| crystal | space group | case | method | Debye temperature from elastic constants [K] |
|---|---|---|---|---|
| BaTl2Se2O8 | R-3m | - | HISS+SOC | 113.6 |
| LuFeSi | Cmcm | - | PET-OMat-S (machine-learned potential) | 341.6 |
| MgYAu2 | Amm2 | - | PET-OMAD-S (machine-learned potential) | 193.7 |
| MgZn3SeTe3 | P3m1 | on the lattice of MgCd3SeTe3 | PBEsol | 196.2 |
| Ru3Ga2B2 | Cmmm | - | r2SCAN | 374.8 |
| SrCu2S2 | I4/mmm | - | PBEsol | 309.6 |
| Ga2AlN2P | Imm2 | - | PET-MAD-S 1.6 (machine-learned potential) | 584.8 |
| LuIn2 | P6/mmm | - | r2SCAN | 203.7 |
| Mg2VPN4 | Fmm2 | - | MACE-MPA-0 (machine-learned potential) | 639.8 |
| Pd2AuIn | P4/mmm | - | r2SCAN | 272.7 |
| ZrNbIr10 | C2/m | - | PBEsol | 429.4 |
| MoZrW2C4 | P2/m | - | PBEsol | 618.5 |